Task: estimate the PBEsol result for a Ga atom occupying a Si lattice site (site 2 of 2) in tetragonal CaZrMn4Si4 (No. 123) (site fraction 1/16).
Answer: cell length a 3.781 Å, c lattice constant 10.35 Å, avg. dopant–NN distance (5 neighbors) 2.442 Å and relative change in volume per atom 0.616 %

Task: estimate the r2SCAN result for a S atom occupying a N lattice site (site 3 of 3) in orthorhombic B3N2P (No. 21) (site fraction 1/8).
Answer: cell length a 4.046 Å, cell parameter along the b axis 12.07 Å, c lattice constant 4.043 Å, avg. dopant–NN distance (4 neighbors) 1.893 Å and relative change in volume per atom 6.162 %

Q: What does LDA give for SrCaU2O8 (P2/m)?
A: The ε_∞ (isotropic average) is 6.247 and the zero-frequency electronic refractive index (directional average) is 2.499.

Q: What does r2SCAN give for the neutral Ga vacancy (site 3 of 5) in tetragonal Ca2Ga7Ge (No. 115) (supercell of 30 atoms)?
A: The density of states within about 0.4 eV of the Fermi energy is 0.275 states/eV per atom.

Q: What does r2SCAN give for hexagonal Rh3Co (No. 194)?
A: The spin polarization near E_F is -14.61 % and the maximum local spin moment is 2.268 μB.

Q: What does BEEF-vdW give for hexagonal LuIrSn (No. 189)?
A: The calculated band gap is 0.00 eV.

Task: estimate the r2SCAN result for the tetragonal Ti2Ag(1 0 0) surface (No. 139) (7.3 Å thick layer).
Answer: mean nearest-neighbor separation 2.758 Å, distance between the top and bottom atomic planes of the slab 5.844 Å and shortest nearest-neighbor distance 2.667 Å

Task: estimate the HSE06 result for a neutral O vacancy (next to 1 Li and 2 Ti) in LiScTi2O6 (Pmc21) (40-atom cell).
Answer: calculated widest gap in the density of states around E_F 3.554 eV and calculated energy gap between occupied and unoccupied states 1.333 eV